Simulation summary

Calculations on Na₂MgSn in P6₃/mmc with r2SCAN yield a mean Bader charge (Na) of 0.77 e, a mean Bader charge (Mg) of 1.30 e and a mean Bader charge (Sn) of -2.85 e.
With r2SCAN+rVV10, we obtain for RbLiPtBr₆ in P312 an electron effective mass of 5.60 electron masses.
With r2SCAN, we obtain for Sr3Zn2Ge4 in C2/m a states at the Fermi level per eV per atom of its element (Sr 4d) of 0.26, a states at the Fermi level per eV per atom of its element (Zn 3d) of 0.004, a states at the Fermi level per eV per atom of its element (Ge 4s) of 0.029 and a states at the Fermi level per eV per atom of its element (Ge 4p) of 0.15.
With r2SCAN, we obtain for Ni₄CBi₂ in I4/mmm a mean Bader charge (Ni) of 0.15 e, a mean Bader charge (C) of -1.01 e and a mean Bader charge (Bi) of 0.21 e.
Calculations on CuPdBr₆ in C2/m with r2SCAN+rVV10 shifted to the HSE06 gap yield a refractive index at long wavelengths of 2.97, an electronic permittivity of 8.84, a refractive index at 589 nm of 3.83, a birefringence at long wavelengths of 0.854, a birefringence at 589 nm of 2.144 and an onset of direct absorption at 1 per μm of 1.54 eV.
With r2SCAN, we obtain for CaBi7Ti6O24 in P1 a gap slope with pressure of -16.4 meV/GPa, a calculated gap slope with log volume of 1.39 eV, a calculated least direct gap slope with log volume of 2.26 eV and a hydrostatic bulk modulus of 84.9 GPa.
With r2SCAN+U, we obtain for SrCrSi4O10 in P4/ncc a gap slope with pressure of -14.2 meV/GPa, a calculated gap slope with log volume of 1.31 eV, a calculated least direct gap slope with log volume of 1.31 eV, a log moment slope with log volume of 0.05 and a hydrostatic bulk modulus of 92.2 GPa.
Calculations on YHfIn₆ in P4/mmm with r2SCAN yield a mean interband ε2 from 800 to 2500 nm of 43.
Calculations on KPr(SeO4)2 in P21/c with r2SCAN yield an electrons per atom (filled shells, O 2p) of 4.9 and a band centre from the valence band top (filled shells, O 2p) of -1.99 eV.
With r2SCAN, we obtain for CsNa₂Y₂(BO₃)(PO₄)₂ in Cmcm a distance to the next valence band of 0.00 eV.
With r2SCAN+rVV10, we obtain for Ba₂InGaN in P2₁/m a reflectance (450 nm) of 34 %, a reflectance (550 nm) of 38 %, a reflectance (633 nm) of 35 % and a reflectance (650 nm) of 37 %.
With r2SCAN, we obtain for Lu6Ni2Sn in Immm a states at the Fermi level of 0.65 per eV per atom.
With r2SCAN, we obtain for MgTi₃Pt₄ in Pmma a states at Fermi level with spin-orbit coupling of 0.56 per eV per atom and a cohesive energy with spin-orbit coupling of 5.46 eV/atom.
Calculations on La5CuS8 in I-4 with r2SCAN yield a distance to the next valence band of 0.61 eV.
With r2SCAN, we obtain for Pd₂TiSn in I4/mmm a calculated band gap of 0.0 eV.
Calculations on RbScS₂ in R3̄m with r2SCAN yield a bulk modulus of 52 GPa.
With HSE06, we obtain for Gd3BiO4I4 in Amm2 a calculated least direct gap of 3.99 eV and a calculated band gap with spin-orbit coupling of 3.07 eV.
With r2SCAN, we obtain for Zr4TaRu5 in P4/mmm a colour CIELAB (L*) of 76, a colour CIELAB (a*) of 0.00, a colour CIELAB (b*) of 0.00 and a colour CIELAB (C*) of 0.00.
Calculations on ordered Ba₃BiI₀.₅Br₁.₅ in C2/m with r2SCAN+rVV10 yield a quadrupole coupling size (I) of 96.0 MHz and a highest NQR line (I) of 26.6 MHz.
With r2SCAN, we obtain for LaO(OH) in P21/m an electron density of states mass of 0.58 m_e, an effective density of conduction states at 300 K of 1.1e+19 per cm³, a distance to the next conduction band of 0.50 eV, a hole mass of 3.2 m_e, a hole density of states mass of 3.2 m_e and an effective density of valence states at 300 K of 1.5e+20 per cm³.
With r2SCAN, we obtain for VIr₃Al₂ in P4/mmm a largest spin moment within a sphere of 0.85 μB.
With r2SCAN, we obtain for IrGa₂ in Pnma a reflectance (450 nm) of 46 %, a reflectance (550 nm) of 45 %, a reflectance (633 nm) of 45 % and a reflectance (650 nm) of 45 %.
With r2SCAN, we obtain for NaTl₂InF₆ in Fm3̄m a field gradient Vzz (Na) of 0.00 ×10²¹ V/m², a field gradient Vzz (Tl) of 0.00 ×10²¹ V/m², a field gradient Vzz (In) of 0.00 ×10²¹ V/m², a field gradient Vzz (F) of 6.27 ×10²¹ V/m² and a field gradient's asymmetry (F) of 0.00.
Calculations on ZrZn₅ in Cmmm with r2SCAN yield a wavelength (dip in reflectance) of 430 nm and a reflectance (dip in reflectance) of 47 %.